DFT results

We ran QSGW on As2 K1 Mg4 P1 (P4/mmm, no. 123) (external pressure of 1 GPa) and found that its calculated band gap E_g is 1.97 eV.

We ran HSE06 on YRu2AsP (I4mm) and found that its calculated band gap E_g is 0.00 eV.